| crystal | symmetry | case | functional | minimum optical phonon frequency ω_min at the Γ point (imaginary modes negative) [cm-1] |
|---|---|---|---|---|
| tetragonal NaKPdH2 | I4mm, no. 107 | - | PET-OMAD-S (machine-learned potential) | 101.2 |
| orthorhombic AlS | Fmm2, no. 42 | - | HSE06+D3 | 85.75 |
| tetragonal NbSiP | P4/nmm, no. 129 | under +4.5% shear between [001] and [110] | GGA-PBEsol | 132.4 |
| WVS3Te | P3m1 | - | rVV10 | 21.97 |